Within LAK on r2SCAN geometries, an O atom (bonded to 3 In and 1 Zn; 2.94 Å from the defect) at an O vacancy holding one H (charge +1; as H on metal; the missing O was bonded to 2 In, 1 Ga and 1 Zn; nearest metals Zn at 2.0 Å, In at 2.1 Å, Ga at 2.3 Å, In at 2.5 Å and Zn at 3.2 Å) in amorphous 3:1:2 indium-gallium-zinc oxide (remark: such values missed their lab check; a learned potential made the glass; the sign means little, as η is near 1) is found to have a quadrupole coupling C_Q of ¹⁷O of 2.00 MHz.
Within ωB97M-V/SMD//B3LYP-D4 with no outer waters, the aqueous conversion of [Ce(C2H3O2)2(H2O)6]⁺ (capped square antiprismatic, doublet, ligand bound by 3 carboxyl O) to [Ce(C2H3O2)2(H2O)6]⁺ (bicapped square antiprismatic, doublet, ligand bound by 4 carboxyl O) (ligand, in any protonation state: acetate) (remark: not checked against measurements) is found to have a standard Gibbs energy change at 25 °C of 6.6 kJ/mol.
An In atom (bonded to 6 O at 2.12 to 2.28 Å) in a-InGaZnO4 cooled at a rate of 3 × 10¹² K/s (quenched sample no. 2, free of defects) was studied in r2SCAN with semicore states (remark: such values missed their lab check, which had only other elements; a learned potential made the glass; the sign means little, as η is near 1), where its quadrupole coupling C_Q of ¹¹⁵In equals 156 MHz.
Within r2SCAN+rVV10//rev-vdW-DF2, Rh(CH3)(PF3)2/Rh(111) (remark: the same calculation in rev-vdW-DF2 missed its lab check; the slab's lower magnetic state isn't used) is found to have a formation energy (against Rh(s), CH4(g), HF(g), PH3(g) and H2(g)) of -5.23 eV.
Within LDA on r2SCAN+rVV10 geometries, a free-standing (010) slab of polar orthorhombic (Pca21) HfO2 with 5 cation layers (polar axis: c, adsorbates: none) (remark: not checked against measurements) is found to have an energy of the crystal that it was cut from relative to the bulk monoclinic (P21/c) phase of 48.6 meV per cation.
the reaction CH2C* → CH2* + C* on Sc/Si-terminated ScSi(010) (axes c < a < b) was studied in RPBE//rev-vdW-DF2 (remark: the program warned about an electronic state), where its activation barrier from the adsorbed reactant equals 1.79 eV.
The reaction PH2(tBu) → PH2* + tBu* (PH2(tBu) = (tert-butyl)phosphine) on bare Si0.5Ge0.5(100) slab whose surface dimers are buckled with p(2×2) periodicity (1.22 nm² of surface per supercell) was studied in rev-vdW-DF2//r2SCAN+rVV10 (remark: not checked against measurements; one random arrangement of the alloy), where its reaction energy (from the separated reactants to the adsorbed products) equals -1.48 eV.
Within PBEsol + dilute-defect thermodynamics, Cu2Al3 (P-3m1) (0.2 at.% excess Cu) (remark: the same calculation in r2SCAN missed its lab check on diffusion in compounds; a lower path may exist) is found to have an effective activation energy at 300 °C of diffusion by the Cu vacancy, formation plus migration (along c) of 2.06 eV, an effective activation energy at 300 °C of diffusion by the Al antisite-vacancy pair, formation plus migration (along c) of 3.04 eV, an effective activation energy at 300 °C of diffusion by the Cu antisite-vacancy pair, formation plus migration (along c) of 1.43 eV, an effective activation energy at 300 °C of diffusion by the divacancy, formation plus migration (along c) of 1.40 eV and an effective activation energy at 300 °C of diffusion by the Cu interstitial, formation plus migration (along c) of 2.02 eV.
Within scalar-relativistic r2SCAN, an isolated pair of neutral Kr and Ru atoms (lowest electronic state found, classical scattering by the repulsive part of the potential, Kr striking Ru at rest, by laboratory energy) (remark: not checked against measurements) is found to have a nuclear stopping cross section (at 183 eV) of 424 eV Å², a nuclear stopping cross section (at 549 eV) of 817 eV Å², a nuclear stopping cross section (at 1829 eV) of 1490 eV Å² and a nuclear stopping cross section (at 5487 eV) of 2330 eV Å².
Within CCSD(T)//ωB97X-D3(BJ), dissociative electron attachment to gas-phase AsOF3 yielding F⁻ and AsOF2 (remark: not checked against measurements) is found to have a thermochemical threshold energy at 0 K of 1.26 eV.
lead-doped tetragonal HfO2 (space group P42/nmc) with Pb on 6.25% of its cation sites and compensating vacancies on 3.12% of its O sites (stress-free, Hf30Pb2O62 SQS supercell, one configuration) was studied in DFT (r2SCAN) (remark: the same calculation in r2SCAN+rVV10 missed its lab check; the tetragonal cell is distorted, and is tetragonal only on average), where its mean static permittivity (at fixed strain) equals 29.0, its lowest principal static permittivity (at fixed strain) equals 24.8, its middle principal static permittivity (at fixed strain) equals 29.2 and its highest principal static permittivity (at fixed strain) equals 33.0.
the gas-phase dissociative electron attachment e⁻ + GaEtCl2 → GaEtCl + Cl⁻ was studied in r2SCAN-D4//ωB97X-D3(BJ) (remark: not checked against measurements), where its thermochemical threshold energy at 0 K equals 0.75 eV.